Calculated properties

| Formula | Symmetry | System | Functional | Remark | Result |
|---|---|---|---|---|---|
| cyclo[CH2CH2CH2CH2CH2CH2CHCH]* → cyclo[CH2CH2CH2CHCH2CH2CHCH]* + H* on Rh(211) | - | - | RPBE//rev-vdW-DF2 | - | forward activation barrier from the adsorbed reactant 1.09 eV; transition-state energy relative to the gas-phase reactant 0.30 eV |
| tetragonal zirconia | - | interstitial K | r²SCAN with HSE06 band edges | a lower state may be missing; the carriers may be the host's own | ZPL for capture of a valence-band hole (initial charge state 0) 4.86 eV; relaxation energy for hole capture in charge state 0 0.45 eV; mean phonon energy ħω for hole capture at q = 0 77 meV; lower limit on the Huang–Rhys factor for hole capture by a center of charge 0 5.8; classical activation energy for non-radiative capture of a hole by the defect with charge 0 10.84 eV; FWHM at 300 K of the luminescence from hole capture by a centre of charge 0 0.46 eV |
| a-Al2O3 slab with 7.2 surface OH per nm² | - | reaction [C5H7O2]* + Mo(cht)(CO)3 → [C5H7O2]Mo(cht)(CO)2* + CO (Mo(cht)(CO)3 = tricarbonyl(cycloheptatriene)molybdenum) at a full inhibitor layer of acetylacetone (enol) (bound by Hacac + OH* → C5H7O2* + H2O; 3.6 per nm²), 1.11 nm² periodic slab model | HSE06-D3(BJ)//r²SCAN+rVV10 | not checked against measurements; one patch of a glass that a learned potential made; the slab has a lower form | ΔE, separated reactants → adsorbed products 0.88 eV |
| V_O defect in amorphous In-Ga-Zn oxide, In/Ga/Zn = 2/1/1 | - | structure 7, 171 atoms per cell | r²SCAN | a learned potential made the glass; not checked against measurements; the RPA puts such levels lower in energy | energy of the conduction band minimum relative to the (+2/0) transition level, between each charge state's most favourable site -0.42 eV |
| borophosphosilicate glass with three B and two P to 14 Si (modelled as Si28B6P4O75) | - | reaction P-O + H2O → P-OH + H-O of one molecule with one P-O bond, at one 1.57 Å bond picked for a low transition state, with the attacked P bonded to 4 O, and the leaving O to 1 P and 1 Si at an angle of 128° to the bond | PBE0-D3(BJ) on r²SCAN+rVV10 geometries | not checked against measurements; the glass is a bond-switching model | energy of the molecular precursor state relative to the gas-phase molecule plus the empty glass -0.46 eV |
| wurtzite aluminum nitride | P63mc | defect pair of substitutional Ga on the Al site and a missing N atom, lowest-energy configuration for each charge state | DD-r²SCAN | not checked against measurements | (+1/0) level relative to the valence band maximum 4.58 eV; pressure dependence of the (+1/0) level above EV, d(ET − EV)/dP 1 meV/GPa; shift per unit pressure of the (+1/0) trap depth measured from the conduction band edge, EC − ET 43 meV/GPa |
| c-silicon | - | Zn–vacancy pair, charge -2, spin 1, about C3v symmetry, nucleus: Si with 4 Si at 2.36 to 2.37 Å, 3.98 Å from the atom with the most spin, mean of 6 alike | DD-PBE0 on HSE06 geometries | rough, as it's sensitive to the k-mesh; the isotropic part lacks core polarization | A_iso(²⁹Si) -10.6 MHz; anisotropic HF interaction constant b for ²⁹Si (defined by A∥ = a + 2b) -1.82 MHz |
| hexagonal niobium nitride (NbN) | P-6m2 | neutral missing Nb atom, μ_Nb taken from the elemental phase | PBEsol on rescaled r²SCAN geometries | not checked against measurements | defect formation energy 3.69 eV |
| *IrF2 → *IrF + *F over Ir(111) | - | - | RPBE//rev-vdW-DF2 | - | forward activation barrier from the adsorbed reactant 0.22 eV |
| amorphous oxide with a metal composition of In:Ga:Zn = 3:1:1 | - | O atom (bonded to 2 In and 1 Ga; 2.70 Å from the defect) at interstitial H (charge -1; as H on metal; nearest metals Ga at 1.6 Å, Ga at 2.1 Å, Ga at 3.1 Å, In at 3.2 Å and In at 3.2 Å) | HSE06 on r²SCAN geometries | such values missed their lab check; a learned potential made the glass; usually not the lowest form at this charge | ¹⁷O C_Q 5.07 MHz |
| SiO2 in non-crystalline form | - | reaction Si-O + HCl → Si-Cl + H-O of one molecule with one Si-O bond, reactant state with the molecule at the site, one scissile bond of 1.63 Å picked for a low-energy TS, attacked Si centre bearing 4 O, departing O bearing 2 Si at 122° to the scissile bond | r²SCAN+rVV10 | a learned potential made the glass | q_Bader(attacked Si) 3.25 e; Bader charge q(O) of the leaving atom -1.63 e; Bader charge q of the Cl from the incoming molecule -0.34 e; net Bader charge on the transferring H 0.34 e |
| MgCl2(10-14) | - | reaction Mg* + 2 Cl* + pyridine(g) → Mg vacancy + MgCl2(py)(g) (py = pyridine) at a top Mg atom (originally bonded to 5 Cl), in-plane supercell area: 1.56 nm2 | r²SCAN+rVV10 | not checked against measurements | overall energy of reaction per atom etched 1.85 eV |
| amorphous SiO2 (OH/Si = 1/6, modeled as Si36O75H6) | - | one H2 molecule | rev-vdW-DF2 on r²SCAN+rVV10 geometries | not checked against measurements; the glass is a bond-switching model | median permeation barrier over 5 cells (highest point on the lowest-barrier path through the glass, relative to the free gas) 0.38 eV; activation energy for diffusion, from the most stable site to the top of the easiest path through the glass (median of 5 cells) 0.52 eV |
| additional molybdenum atom in the amorphous W2N matrix | - | seeded in the largest open-volume sites and relaxed, site-averaged | RPBE on r²SCAN geometries | the same calculation in r2SCAN missed its lab check; a learned potential made the glass; the glass settled further at some sites; some hops end in hardly any well; single hops understate the barrier to diffusion | minimum single-hop barrier 1.07 eV; solution energy at the transition state of the lowest-barrier hop (bulk Mo reference) 1.73 eV |
| the aqueous cleavage of the Ge-Ge bond of GeH3-GeH3 (a cluster model of germanium) by HF | - | 3 further explicit waters, etchant at 1 mol/L, direct path with no adduct | LC-ωPBE-D3(BJ)/SMD//B3LYP-D4 | this method missed its lab check | relative Gibbs energy of the pre-reactive complex (25 °C, separated reactants as zero) 26.1 kJ mol⁻¹; Gibbs energy at 25 °C of the activated complex (forming Ge···F, breaking Ge···Ge, transfer of 4 H) minus that of the isolated reactants 167.4 kJ mol⁻¹ |
| an adlayer of NH2 on Al-terminated θ-CuAl2(001) | - | 1.46 nm² cell | RPBE//rev-vdW-DF2 | not checked against measurements | mean formation energy per adsorbate at 0.7 per nm², against NH3(g) and H2(g) -0.85 eV; mean formation energy per adsorbate at 2.7 per nm², against NH3(g) and H2(g) -0.75 eV; mean formation energy per adsorbate at 5.5 per nm², against NH3(g) and H2(g) -0.62 eV |
| bilayer of PtSSe (S-Pt-Se from the bottom) on H-MoTe2 in AbA CaB stacking | - | stacking listed bottom to top, anions in uppercase, layers strained to a common in-plane lattice constant | HSE06 on r²SCAN+rVV10 geometries | not checked against measurements | valence band edge Ev(K) relative to the vacuum above the top surface -4.665 eV; projected weight of the highest-energy valence band state on layer 1 from the bottom 98 %; projected weight of the highest-energy valence band state on layer 2 from the bottom 2 %; energy of the conduction band bottom at 0.73 of the Γ-to-K line with the top-side vacuum level set to zero -3.915 eV; fraction of the CBM state localized on layer 1 from the bottom 4 %; fraction of the CBM state localized on layer 2 from the bottom 96 % |
| gas-phase reaction MoOCl2 → MoCl2 + O | - | - | optB88-vdW//PBE0-D3(BJ) | not checked against measurements | reaction enthalpy at 298 K 710.9 kJ mol⁻¹ |
| Cu_Si defect 1.9 Å beneath the Co/Si-terminated (110) surface of CoSi2 | - | - | RPBE on rescaled rev-vdW-DF2 geometries | the same calculation in rev-vdW-DF2 missed its lab check on pure metals | energy to replace one silicon atom with copper using the elemental solids as reservoirs 1.48 eV; segregation energy relative to the equivalent site 3.8 Å below the surface (negative if this site is favored) 0.14 eV |
| am-Ga2O3 | - | O atom (bonded to 3 Ga at 1.80 to 2.02 Å), no defects, quench #3 | r²SCAN | such values missed their lab check; a learned potential made the glass | ¹⁷O C_Q 5.12 MHz; EFG tensor asymmetry 0.51 |
| wurtzite GaN | P63mc | In migration by the vacancy mechanism, path: the lowest for long-range travel within one plane, on Ga's site, paired with a vacancy of Ga, charge -3 | r²SCAN | not checked against measurements | activation energy for migration 2.10 eV |
| hydroxylated anatase TiO2(001) at a terminal OH coverage of 4.7 nm⁻² | - | surface O atom (bonded to Ti, and to Ti of the adsorbate; 0.3 Å above the adsorbate-free surface's top heavy atom) beside the adsorbed product of the step O-Ti(OiPr)3* + H2O → O-Ti(OH)(OiPr)2* + iPrOH (earlier: Ti(OiPr)4 binds at O-H and loses OiPr as iPrOH), coverage 0.78 × 10¹⁴ cm⁻² | r²SCAN on r²SCAN+rVV10 geometries | the real surface's full reconstruction is left out; the product may have lower forms | ground-state q_Bader(O) -1.06 e; q_Bader(O) with the core hole (hole charge included) -0.69 e |
| amorphous InGaZnO4 | - | Zn atom (with a share of the trapped electrons; neighbours O at 2.02, 2.05 and 2.08 Å; nearest metal Ga at 2.50 Å; 1.48 Å from the defect) at an O vacancy (charge 0; the missing O was bonded to 1 Ga and 2 Zn; nearest metals Ga at 1.5 Å, Zn at 1.5 Å, Zn at 2.2 Å, Ga at 3.2 Å and Ga at 3.6 Å) | r²SCAN ΔSCF | not checked against measurements; a learned potential made the glass | ΔEB(Zn 2p) with respect to the pristine-film Zn average 0.06 eV |
| La,Al-codoped t-Hf0.5Zr0.5O2 (P42/nmc) with 3.12% La and 3.12% Al on the cation sublattice and 1.56% of O sites vacant for charge compensation | - | σ = 0, single SQS configuration, Hf15Zr15LaAlO63 | r²SCAN+rVV10 | this method missed its lab check; the tetragonal cell is distorted, and is tetragonal only on average; the cell is held, and may deform if free | average clamped static dielectric constant 35.6; lowest principal static κ at fixed strain 26.2; middle principal static relative permittivity at fixed strain 30.9; largest principal static relative permittivity ε^S 49.8 |
| aqueous oxidation of the Si-Si bond of Si(OSiH3)3-SiH3 (a cluster model of silicon under its native oxide) by HO2⁻ | - | 3 additional explicit water molecules, 1 M etchant, stepwise oxidation | ωB97M-V/C-PCM//B3LYP-D4 | this method missed its lab check | relative Gibbs energy of the pre-reactive complex (25 °C, separated reactants as zero) 34.4 kJ mol⁻¹; free energy of the adduct intermediate relative to the isolated reactants at 25 °C -11.3 kJ mol⁻¹; free energy of the second transition state (Si–O bond forming, Si–Si and O–O bonds breaking, hydrogen transfer) with respect to the isolated reactants at 25 °C 21.9 kJ mol⁻¹; G(product complex) − G(separated reactants) at 25 °C -555.5 kJ mol⁻¹ |
| aqueous cleavage of the As-O bond of As(OH)2-OAs(OH)2 (a cluster model of the native oxide of a III-V compound of As) by OH⁻ | - | plus 3 explicit H2O, etchant conc. 1 M, proceeding associatively | r²SCAN-D4/SMD//B3LYP-D4 | this method missed its lab check; the change with temperature is unreliable | log10 of the Eyring rate constant per bond (s⁻¹) at 80 °C and 1 M etchant 4.4 |
| solution equilibrium [Ru(H2O)6]^3+ + C5H8NO2^- <=> [Ru(C5H8NO2)(H2O)4]^2+ + 2 H2O with water as the solvent | - | ligand, in any protonation state: L-prolinate | LC-ωPBE-D3(BJ)/SMD//B3LYP-D4 with no outer waters | the same calculation in ωB97M-V/SMD missed its lab check; the method's mean absolute error on like measurements is 8.8 log units | binding constant expressed as log10 K at 25 °C 30.7 |
| gaseous GeF2 | - | name: difluorogermylene | binary-encounter-Bethe (BEB) theory on Hartree-Fock orbitals with an ωB97M-V threshold | - | peak electron-impact total ionization cross section (TICS) 4.64 Å² |
| O vacancy near the amorphous Al2O3/amorphous In3GaZn2O8 interface | - | 5.1 Å into the amorphous Al2O3 from interface 2, total charge 0, reaction: the O vacancy + H2 → 2 H on its cations | HISS | one path at one site in one model; not checked against measurements | energy barrier from the initial state to the transition state 1.01 eV; barrier height for the reverse reaction 1.85 eV; reaction energy -0.84 eV |
| Zr5Sn3C | P63/mcm | r2SCAN structure | PBEsol + Boltzmann transport with a constant mean free path | not checked against measurements | transverse orbital magnetoresistance ratio averaged over three axes for field times mean free path of 100 T nm 2.9 %; transverse orbital magnetoresistance ratio averaged over three axes for field times mean free path of 1000 T nm 63 %; orbital contribution to the longitudinal magnetoresistance at Bλ = 100 T nm, averaged over x, y and z 1.6 %; orbital contribution to the longitudinal magnetoresistance at Bλ = 1000 T nm, averaged over x, y and z 23 % |
| clean Mo(110) | - | reaction SiMe3* → SiMe2* + Me* (further dissociation; following SiMe3(NMe2) → SiMe3* + NMe2*; the grafted Si is bonded to three Mo of the surface), 1.12 nm² simulation cell | r²SCAN+rVV10 | not checked against measurements | E_act 0.50 eV; activation energy for the back reaction 0.43 eV |
| amorphous HfF4 | - | reaction Hf* + 4 F* + 2 SiI4(g) → Hf vacancy + HfF2I2(g) + 2 SiFI3(g) at a top Hf atom (originally bonded to 6 F), 1.39 nm² cell | rev-vdW-DF2//r²SCAN+rVV10 | r2SCAN+rVV10 missed its lab check on which materials etch; one site of one small amorphous model | overall energy of reaction per atom etched 1.95 eV |